crystal	space group	case	functional	remark	result
Sc2GeO5	C2/c	-2% uniaxial strain along [010]	DFT-r2SCAN	-	longest Sc–neighbour distance in the first coordination sphere 2.203 angstrom; avg. transverse strain ε_T 0.614 %
FePd2	Pnma	-	MACE-MPA-0 (machine-learned potential)	-	heat of formation -0.10 eV atom⁻¹
C2Cl6Br5SeTa	Cmc2_1, No. 36	-	rVV10	doubtful	m_e* 1.84 m_0
MnFe2Pd2Ni7	Pmm2, No. 25	-	rMS-RPBEl	-	magnetic moment per atom 1.28 μB/atom
CClN	R3m, No. 160	-	r2SCAN+D3(BJ)	-	heat of formation 0.29 eV atom⁻¹
Sr2MnReO6	Fm-3m	at 16 GPa	AM05	doubtful	D(E) averaged from about 0.2 eV below to about 0.2 eV above E_F 0.303 states/eV per atom; spin polarization near E_F -4.76 %; maximum site-projected spin moment 2.087 μ_B
RuPtPdCu	F-43m, No. 216	-	r2SCAN+rVV10	-	D(E) averaged from about 0.2 eV below to about 0.2 eV above E_F 0.712 states/eV per atom; ⟨v_F⟩ 2.811 10⁵ m/s; spin polarization near E_F -34.34 %; maximum site-projected spin moment 2.201 μ_B
RhRu7	Fm-3m, No. 225	-	DFT-HSE06	-	heat of formation 0.13 eV atom⁻¹
Mn2FeZn3	P4/mmm	-	DFT-PBEsol	not the ground state	D(E) averaged from about 0.4 eV below to about 0.4 eV above E_F 0.799 states/eV per atom; spin polarization near E_F -12.90 %; maximum site-projected spin moment 2.739 μ_B
Ta2TiSi2C5	P3m1	-	DFT-r2SCAN	-	lattice constant a 3.241 angstrom; lattice constant c 13.63 angstrom; density ρ 7.042 g cm⁻³; ⟨d_NN⟩ 1.977 angstrom; minimum distance from Ta to its nearest neighbors 2.035 angstrom; longest Ta–neighbour distance in the first coordination sphere 2.090 angstrom
ZrPo	P6_3/mmc, No. 194	-	PET-MAD-S 1.6 (machine-learned potential)	without LO-TO splitting	maximum zone-center phonon frequency (no LO-TO splitting) 147 1/cm
2H-CuAlO2	P6_3/mmc, No. 194	[1-100], [0001] shear strain component = +6.75%	PBEsol+DMFT	-	calculated E_g 4.03 eV